SrNiGe2 (space group Cmmm), (100) surface, 10.3 Å film / SG4 / density of states within about 0.2 eV of the Fermi level 0.582 states/eV per atom
ScNbO₄ (space group C2/c, monoclinic), (110) surface plane, 9.0-Å-thick slab / LDA / ionization potential 6.32 eV
TiMnSb (space group P4/nmm), (001) surface, 6.0 Å film / r²SCAN / surface energy 0.63 J/m2
Ca6AgGa5 (space group Cmmm), (100) surface, 7.7 Å film / r²SCAN (remark: doubtful: the cells may differ in a second way, such as a distortion that only some of them made, so their differences needn't come from the stated change) / work function 3.40 eV
Y₂HfIr₃ (space group P4/mmm, tetragonal), Pt_Ir defect (12-fold site), on 1 of 27 sublattice sites / r²SCAN+rVV10 (remark: doubtful) / density of states within about 0.4 eV of the Fermi level 0.398 states/eV per atom
ordered Mg₀.₈₇₅Zn₀.₁₂₅ (space group P3m1, trigonal), Mg_Zn⁰ defect, 72-atom host supercell / vdW-DF2 / density of states within about 0.4 eV of the Fermi level 0.372 states/eV per atom
Co₄PtNiAl₂ (space group C2/m, monoclinic), Co_Al⁰ defect, 32-atom supercell, referenced to the pure elements / MACE-MPA-0 (machine-learned potential) / formation energy 1.19 eV
ordered Mg₀.₇₅Zn₀.₂₅S₀.₇₅Te₀.₂₅ (space group Pmm2, orthorhombic) / HSE / calculated band gap 2.29 eV
CaLaPTe (space group R3m) / LDA / hole mass (harmonic mean over directions) 0.321 m_e
Li4SSe (space group P4/mmm), (101) surface, 16.7 Å film / HSE / ionization potential 5.15 eV
Y₃Sc₂InN₆ (space group P2/m, monoclinic), Sc_Y⁰ defect (site 1 of 2), 24-atom host supercell / evGW0@PBEsol / calculated widest gap near the Fermi level 1.302 eV / calculated gap between filled and empty levels 1.302 eV
Cs₃IrF₆ (space group C2/m, monoclinic), Fᵢ⁰ defect, 30-atom host supercell / r²SCAN+D3(BJ)-ATM / net spin moment of the cell 1 μB
PtCuAl3 (space group P3m1) / GGA-PBEsol / formation energy -0.61 eV/atom
LaRhNiSi2 (space group P4/nmm) / GGA-PBEsol / formation energy -0.99 eV/atom
Mg14GaSn (space group Amm2), neutral Mg vacancy (site 7 of 7), 32-atom cell, from the pure elements / PET-MAD-S 1.6 (machine-learned potential) / formation energy 0.78 eV
Os₃O₆Br₅Cl (space group Fmm2, orthorhombic) / rev-vdW-DF2 (remark: doubtful: it relaxed to a cell whose proportions differ from the given one's by over 8%) / density of states within about 0.4 eV of the Fermi level 0.693 states/eV per atom / energy of mixing from OsO2Cl2 and OsO2Br2 in the I4/mmm structure 0.003 meV/atom
MgRh₂Si (space group P4/mmm, tetragonal), Rh_Mg⁰ defect, 32-atom host supercell / r²SCAN (remark: doubtful: the result may have an error that comes from the set-up or the analysis) / mean outward shift of the defect site's first shell of neighbours 0.004 Å
ordered Hf₀.₅Ti₀.₅Ni₂ (space group F4̄3m, cubic) / HSE / density of states within about 0.4 eV of the Fermi level 0.614 states/eV per atom
Ag4Ga4Se7S (space group P1) / r²SCAN / electron effective mass 0.11 m_e
YSc₃In₃N₇ (space group Cm, monoclinic), Y_Sc⁰ defect (site 2 of 3), 42-atom supercell, referenced to the pure elements / GGA-PBEsol / formation energy 0.39 eV
SrYPt₂P₂ (space group P3̄m1, trigonal), (112̄0) surface plane, 4.1-Å-thick slab / r²SCAN+SOC / calculated band gap 0.00 eV
ordered In₀.₅Ga₀.₅S (space group I4/mcm, tetragonal), Hg_Ga defect, on 1 of 8 sublattice sites / HSE / substitution energy 2.49 eV
Zr₆Bi₂As (space group P31m, trigonal), In_Bi defect, on 1 of 6 sublattice sites / r²SCAN / density of states within about 0.4 eV of the Fermi level 0.672 states/eV per atom
Sr₆S₅Se (space group C2/m, monoclinic) / r²SCAN / formation energy -2.45 eV/atom
Ga₂SiSe (space group I4̄2d, tetragonal) / MACE-MPA-0 (machine-learned potential) / elastic constant C44 28.34 GPa / highest zone-centre vibration of the computed cell 315.6 cm⁻¹ / Poisson's ratio (Hill average) 0.312 / longitudinal speed of sound in a polycrystal 4.415 km/s / transverse speed of sound in a polycrystal 2.308 km/s / elastic Debye temperature 268.1 K
Cd2Hg2Se3Te (space group P1), neutral Se vacancy (site 3 of 3), 32-atom cell / WC / calculated widest gap near the Fermi level 0.624 eV / calculated gap between filled and empty levels 0.624 eV
Co₂HfSiGe (space group Cmcm, orthorhombic) / N12 / formation energy -0.83 eV/atom
YPd5Te (space group P4/mmm), La substituting for Y, 1 in 4 / PBEsol+SOC / density of states within about 0.4 eV of the Fermi level 0.367 states/eV per atom
Zr₄CuC₂ (space group Cmcm, orthorhombic), Bᵢ⁰ defect, 28-atom host supercell / HSE / density of states within about 0.4 eV of the Fermi level 0.422 states/eV per atom
ordered Ta₀.₂₅Nb₀.₇₅As₀.₂₅P₀.₇₅ (space group Cm, monoclinic), Sb_P defect (site 5 of 6), on 1 of 12 sublattice sites / r²SCAN+SOC (remark: doubtful: it includes the strain energy of another functional's geometry) / substitution energy 2.57 eV
SrZnAsF, (100) thin film, around 8 angstroms thick, outermost arsenic swapped out for phosphorus / GGA-PBEsol / electron affinity 2.49 eV
L10 NiPt (space group P4/mmm, tetragonal), Cd_Pt defect, doped with 12.5% cadmium / r²SCAN (remark: doubtful) / spin polarisation near the Fermi level -62.15 % / net spin moment of the cell 8.746 μB / largest spin moment on one atom 0.808 μB